DFT results

When Al incorporated on the Sn sublattice (AlSn) (next to 3 S and 3 Se) in S₂SeSn₂Te [P3m1] (1 out of 8) is calculated with PBE+D3(BJ), the lattice constant a is 3.756 Å, the lattice constant c is 11.88 Å, the mean distance from the doped site to its 6 nearest neighbours is 2.544 Å and the change in volume per atom is -3.350 %.